DFT-PBEsol run on Co2AlSi2 in P-3m1, No. 164, Mo-on-Co substitution, 8.33% Mo doping finished: density of states within about 0.4 eV of the Fermi level = 0.410 states/eV per atom
DFT-PBEsol run on CoNiCu2 in P3m1, No. 156, Pd-on-Co substitution, 25% Pd doping finished: density of states within about 0.4 eV of the Fermi level = 0.881 states/eV per atom, spin polarisation near the Fermi level = -53.47 %, net spin moment of the cell = 6.886 μB, largest spin moment on one atom = 1.665 μB
DFT (LDA) run on Ti6Rh7Al16 in Fm-3m, No. 225, neutral vacant Al site (9-fold site), supercell size: 29 atoms finished: density of states within about 0.4 eV of the Fermi level = 0.666 states/eV per atom
BEEF-vdW run on Ti3ZnO in Cmcm, No. 63, neutral vacant Zn site, supercell size: 30 atoms finished: density of states within about 0.4 eV of the Fermi level = 0.814 states/eV per atom
DFT-PBEsol run on Ni2SnSb in P-6m2, No. 187, neutral vacant Sn site, supercell size: 32 atoms finished: density of states within about 0.4 eV of the Fermi level = 0.526 states/eV per atom
HISS run on Sc4CSb2 in I4/mmm, No. 139, Bi-on-Sb substitution, on 1 of 10 sublattice sites finished: density of states within about 0.4 eV of the Fermi level = 0.633 states/eV per atom
DFT-r2SCAN run on Mg3Sc12Zr in P4/mmm, No. 123 finished: density of states within about 0.4 eV of the Fermi level = 1.461 states/eV per atom
optB88-vdW run on Au2Ag5Zn4 in C2/m, Ga substituting for Zn (next to 7 Ag, 2 Au and 3 Zn), 1 in 12 finished: density of states within about 0.4 eV of the Fermi level = 0.227 states/eV per atom
rVV10 run on ScNbC2 in P63/mmc finished: density of states within about 0.4 eV of the Fermi level = 0.271 states/eV per atom
optB88-vdW run on L12 TiPt3 in Pm-3m, Li substituting for Pt, 1 in 24 finished: density of states within about 0.4 eV of the Fermi level = 0.861 states/eV per atom
DFT-HSE06 run on CaLa2SnN in P2/m, Ti substituting for Sn, 1 in 6 finished: density of states within about 0.4 eV of the Fermi level = 0.354 states/eV per atom, spin polarisation near the Fermi level = -19.99 %, net spin moment of the cell = 5.047 μB, largest spin moment on one atom = 2.532 μB
DFT-r2SCAN run on Hf3Zr3Fe8In2 in Cm finished: density of states within about 0.4 eV of the Fermi level = 0.898 states/eV per atom, energy of mixing from Hf3Fe4In and Zr3Fe4In in the R-3m structure = -6.463 meV/atom
DFT-PBEsol run on BaAg2GaSn in P4/nmm, No. 129, Mg-on-Sn substitution, 12.5% Mg doping finished: density of states within about 0.4 eV of the Fermi level = 0.516 states/eV per atom
DFT-r2SCAN run on AuAl in I4/mcm, No. 140, Si-on-Al substitution, on 1 of 16 sublattice sites finished: density of states within about 0.4 eV of the Fermi level = 0.243 states/eV per atom
DFT-r2SCAN run on ZrRuAl in P31m, No. 157, neutral vacant Zr site, supercell size: 27 atoms finished: density of states within about 0.4 eV of the Fermi level = 0.609 states/eV per atom
DFT-r2SCAN run on Pd2Al in Pnma, No. 62, Mo-on-Pd substitution (site 2 of 2), 6.25% Mo doping finished: density of states within about 0.4 eV of the Fermi level = 0.410 states/eV per atom
DFT-HSE06 run on anti-CdI2-type Ti2O, Re-on-Ti substitution, on 1 of 18 sublattice sites finished: density of states within about 0.4 eV of the Fermi level = 0.257 states/eV per atom
HISS run on Mg3La3PdAu2 in P31m, No. 157, Y-on-La substitution, on 1 of 9 sublattice sites finished: density of states within about 0.4 eV of the Fermi level = 0.686 states/eV per atom
DFT-r2SCAN run on Ca4Ag3PdZn2 in C2 finished: density of states within about 0.4 eV of the Fermi level = 0.506 states/eV per atom, energy of mixing from Ca2Pd2Zn and Ca2Ag2Zn in the Immm structure = 7.005 meV/atom
DFT-r2SCAN run on WAlO4 in Cmmm, No. 65, B-on-O substitution (next to 1 Al and 2 W), 12.5% B doping finished: density of states within about 0.4 eV of the Fermi level = 0.271 states/eV per atom
DFT-HSE06 run on ScNiSi in Imma, No. 74 finished: density of states within about 0.4 eV of the Fermi level = 0.485 states/eV per atom
OFR2 run on WMo3S2Te6 in Pm, neutral Te vacancy (site 1 of 6), 24-atom cell finished: density of states within about 0.4 eV of the Fermi level = 0.412 states/eV per atom
DFT-PBEsol run on AuSbTe2 in Cmmm, No. 65, neutral antisite Te on the Sb sublattice, supercell size: 32 atoms finished: density of states within about 0.4 eV of the Fermi level = 0.478 states/eV per atom
DFT-r2SCAN run on Ti3Ir2Zn3 in P-62m, No. 189, neutral antisite Ir on the Ti sublattice, supercell size: 24 atoms finished: density of states within about 0.4 eV of the Fermi level = 0.534 states/eV per atom